| formula | system | method | remark | quadrupole coupling C_Q of ¹⁷O [MHz] |
|---|---|---|---|---|
| a-In–Ga–Zn–O with cation ratio In:Ga:Zn = 1:3:2 | O atom (bonded to 1 In, 1 Ga and 1 Zn; 3.00 Å from the defect) at an O vacancy holding one H (charge +1; as H on metal; the missing O was bonded to 2 In and 1 Ga; nearest metals Ga at 1.8 Å, In at 2.1 Å, In at 2.2 Å, Ga at 3.1 Å and Ga at 3.2 Å) | HSE06 on r²SCAN geometries | such values missed their lab check; a learned potential made the glass | 4.70 |